DFT results

Cs2Sn2Cl5I [Amm2], +2% biaxial strain in the (001) plane
functional: MACE-MPA-0 (machine-learned potential)
strain energy Es: 3.878 meV/atom
average of the two in-plane principal stresses (tension taken as positive): 0.766 GPa

CsRbAuSb [P21/m]
functional: r2SCAN
⟨d⟩ from the Au site to its 2 NNs: 2.655 angstrom

KHg2AlS4 [I222], at 1 GPa
functional: r2SCAN
volume per atom: 25.1 Å^3/atom

MoPt2Cu [P4/mmm]
functional: EAM (force field)
frequency of the lowest Γ-point optical mode (negative values denote imaginary frequencies): 71.84 cm-1